DFT results

We ran r2SCAN meta-GGA on Ba2CaMg3Sn4 (space group P-4m2) and found that its energy of formation is -0.6 eV/atom. We ran r²SCAN+rVV10 on Er2YbSe4 (space group Pnma) and found that its energy of formation is -2.2 eV/atom. We ran r2SCAN meta-GGA on Mg3In5Ga3 (space group P-62m) and found that its energy of formation is 0.0 eV/atom. When Hf5 Sc1 Zr6 (space group Cmmm) is calculated with r2SCAN meta-GGA, the energy of formation is 0.1 eV/atom. When Cr₄AlB₆ MAB phase is calculated with r2SCAN meta-GGA, the energy of formation is -0.4 eV/atom. We ran r2SCAN meta-GGA on Co1 Hf1 Si3 (space group Cmmm) and found that its energy of formation is -0.5 eV/atom. We ran r2SCAN meta-GGA on Fe1 Zn4 Zr1 (space group F4̄3m) and found that its energy of formation is -0.1 eV/atom. We ran r²SCAN+rVV10 on K1 Se5 Sr2 U1 (space group Immm) and found that its energy of formation is -1.8 eV/atom. We ran r2SCAN meta-GGA on SrMgPt2Al (space group I-4m2) and found that its energy of formation is -1.0 eV/atom. We ran r2SCAN meta-GGA on Mg3 Sr4 (space group I4/mmm) and found that its energy of formation is 0.0 eV/atom. When As2 La6 Sb1 Te3 (space group C2/m) is calculated with r²SCAN+rVV10, the energy of formation is -1.8 eV/atom. We ran r²SCAN+rVV10 on Bi1 Pt1 Sr1 (space group I4₁md) and found that its energy of formation is -0.8 eV/atom. We ran r²SCAN+rVV10 on Br6 Eu1 Pt1 (space group C2/c) and found that its energy of formation is -1.1 eV/atom. We ran r2SCAN meta-GGA on Ag1 F5 Ga1 Li1 (space group C2/c) and found that its energy of formation is -2.6 eV/atom. When In1 Ru2 Zr1 (space group P4/mmm) is calculated with r2SCAN meta-GGA, the energy of formation is -0.5 eV/atom. When La1 Sr3 Te8 Y3 (space group R3̄m) is calculated with r²SCAN+rVV10, the energy of formation is -1.8 eV/atom.